Simulation summary

| Crystal | Symmetry | Functional | Volume per atom [A^3/atom] |
|---|---|---|---|
| CdZnSr2O2Te2 | Cm, #8 | BEEF-vdW | 26.4 |
| Lu3N2 | P-3m1 | hybrid DFT (HSE06) | 16.7 |